{"compound": "Nb2P4O15", "space_group": "P21", "system": "Li at an interstitial site", "method": "r2SCAN with HSE06 band edges", "unpaired electrons (charge +1)": 0.00, "unpaired electrons (charge 0)": 1}